SOGGA run on hexagonal Sn₅AlMn₆Zr in P6̄m2, neutral aluminum-on-tin antisite (site 3 of 4), 39-atom cell (remark: doubtful) finished: net spin moment of the cell = 36.64 μB
PET-OMat-S (machine-learned potential) run on tetragonal Al₃NiRu₂ in P4/mmm, (110) slab, 4.2 Å film finished: surface energy = 2.05 J/m²
r2SCAN meta-GGA run on orthorhombic AgRbH₂Br₄ in I222, (010) slab, 8.1 Å film finished: ionization potential = 6.16 eV
HSE06+D3(BJ) run on monoclinic Al₂TiCl₈ in C2/c, neutral aluminum vacancy, 44-atom cell, from the pure elements (remark: doubtful: it includes the strain energy of another functional's geometry) finished: formation energy = 2.02 eV
MACE-MPA-0 (machine-learned potential) run on GeSiCSn in Cm, Al substituting for Ge (site 1 of 3), 1 in 6 (remark: doubtful: it relaxed to a cell whose proportions differ from the given one's by over 8%) finished: substitution energy = 0.27 eV
r²SCAN+rVV10 run on tetragonal HfYSb in P4/nmm (remark: doubtful: it includes the strain energy of another functional's geometry) finished: formation energy = -0.87 eV per atom
PET-OMat-S (machine-learned potential) run on orthorhombic CuFe₂Sc₅ in Fmmm, neutral scandium vacancy (5-fold site), 32-atom cell, from the pure elements finished: formation energy = 1.95 eV
TM run on monoclinic Sn₃Se₄ in C2/m, (001) slab, 18.6 Å film finished: calculated band gap = 0.00 eV